First-principles data

1. monoclinic AlAcS3 (space group C2/m), chlorine atom occupying a sulfur lattice site (next to 2 Al), 1 in 18: r2SCAN+rVV10 energy of substitution 1.27 eV
2. monoclinic Al2MgGeN4 (space group Pm), arsenic atom occupying a nitrogen lattice site (next to 1 Al, 1 Ge and 2 Mg), 1 in 16: MACE-MPA-0 (machine-learned potential) energy of substitution 4.59 eV
3. triclinic V3TiO8 (space group P1), aluminum atom occupying a vanadium lattice site (site 1 of 3), 1 in 9: DFT (PBEsol) (remark: doubtful: it relaxed to a cell whose proportions differ from the given one's by over 8%) energy of substitution -1.30 eV
4. hexagonal ordered Hf0.5Zr0.5N (space group P-6m2), titanium atom occupying a hafnium lattice site, 1 in 9: SevenNet-l3i5 (machine-learned potential) energy of substitution 0.53 eV